First-principles data

| Compound | Symmetry | Case | Functional | Remark | Result | experimental value |
|---|---|---|---|---|---|---|
| LuFeC2 | P4/nmm | - | r2SCAN meta-GGA | - | C13 36.54 GPa; C33 338.9 GPa; C44 71.38 GPa; largest on-site spin moment 2.212 μB; ν_VRH 0.228; polycrystalline P-wave velocity 5.438 km s⁻¹ | - |
| MgSc2Se4 | P-42m | - | DFT (PBEsol) | - | C13 22.58 GPa; C33 32.65 GPa; C44 12.34 GPa; ν_VRH 0.350; polycrystalline P-wave velocity 3.259 km s⁻¹; shear sound speed (polycrystalline) 1.563 km s⁻¹ | - |
| HgZn6Se7 | R3m | - | HSE06 hybrid DFT | - | C13 36.28 GPa; C33 112.1 GPa; C44 23.31 GPa; ν_VRH 0.307; polycrystalline P-wave velocity 4.098 km s⁻¹; shear sound speed (polycrystalline) 2.162 km s⁻¹ | - |
| ordered ScTe0.5S0.5 | P4/mmm | lattice fixed to that of Sc2TeSe | r2SCAN meta-GGA | - | C13 19.21 GPa; C33 154.3 GPa; C44 20.18 GPa; ν_VRH 0.272; polycrystalline P-wave velocity 4.944 km s⁻¹; shear sound speed (polycrystalline) 2.765 km s⁻¹ | - |
| TiCoIrAl | P4_222 | - | DFT (PBEsol) | - | C13 172.1 GPa; C33 285.2 GPa; C44 118.5 GPa; largest on-site spin moment 0.914 μB; ν_VRH 0.317; polycrystalline P-wave velocity 5.651 km s⁻¹ | - |
| B2S3 | P3_121 | - | DFT-LDA | - | C13 17.54 GPa; C33 55.94 GPa; C44 30.24 GPa; ν_VRH 0.208; polycrystalline P-wave velocity 5.552 km s⁻¹; shear sound speed (polycrystalline) 3.370 km s⁻¹ | - |
| CdTe | P-3m1 | - | rev-vdW-DF2 | - | C13 7.71 GPa; C33 27.97 GPa; C44 3.39 GPa; ν_VRH 0.327 | CdTe (zincblende, F-43m): Poisson's ratio 0.41 |
| PdSe | R-3m | - | r²SCAN+rVV10 | - | C13 46.80 GPa; C33 72.69 GPa; C44 18.34 GPa; ν_VRH 0.377 | - |
| CsLiZnTe2 | I-4m2 | - | DFT-LDA | - | C13 21.41 GPa; C33 42.10 GPa; C44 20.92 GPa; ν_VRH 0.250; polycrystalline P-wave velocity 3.214 km s⁻¹; shear sound speed (polycrystalline) 1.855 km s⁻¹ | - |
| CrCuPd6 | P4/mmm | - | DFT (PBEsol) | not the ground state | C13 165.7 GPa; C33 238.3 GPa; C44 95.95 GPa; largest on-site spin moment 2.617 μB; ν_VRH 0.345; polycrystalline P-wave velocity 5.009 km s⁻¹ | - |
| VFeGa | I4mm | - | DFT (PBEsol) | - | C13 174.3 GPa; C33 232.5 GPa; C44 115.3 GPa; ν_VRH 0.304; polycrystalline P-wave velocity 6.328 km s⁻¹; shear sound speed (polycrystalline) 3.355 km s⁻¹ | - |
| LaCoSn | P4/nmm | - | DFT-LDA | - | C13 44.51 GPa; C33 115.3 GPa; C44 5.27 GPa; largest on-site spin moment 0.561 μB; E_MAE (easy axis > 0) 0.012 meV/atom; uniaxial magnetocrystalline anisotropy constant K_u (positive for easy axis) 0.087 MJ/m³ | - |
| In2WO6 | I-42m | - | r2SCAN meta-GGA | - | C13 114.8 GPa; C33 251.3 GPa; C44 45.93 GPa; ν_VRH 0.353; polycrystalline P-wave velocity 5.530 km s⁻¹; shear sound speed (polycrystalline) 2.632 km s⁻¹ | - |
| MgIn2GeN4 | I-42m | - | DFT (PBEsol) | - | C13 123.0 GPa; C33 175.7 GPa; C44 101.3 GPa; ν_VRH 0.302; polycrystalline P-wave velocity 6.285 km s⁻¹; shear sound speed (polycrystalline) 3.346 km s⁻¹ | - |
| YbTaO4 | I4_1/amd | - | r2SCAN meta-GGA | - | C13 93.74 GPa; C33 274.4 GPa; C44 12.83 GPa; ν_VRH 0.395 | - |
| MoPt3 | R-3m | - | DFT (PBEsol) | - | C13 175.6 GPa; C33 489.4 GPa; C44 80.48 GPa; ν_VRH 0.355; polycrystalline P-wave velocity 4.649 km s⁻¹; shear sound speed (polycrystalline) 2.204 km s⁻¹ | - |